Computed values

Task: estimate the MACE-MPA-0 (machine-learned potential) result for ScIn3Bi2O4 (Amm2) (remark: doubtful: the cell and its end members may not have kept one structure).
Answer: mixing enthalpy with respect to I4/mmm Sc2BiO2 and I4/mmm In2BiO2 24.72 meV atom⁻¹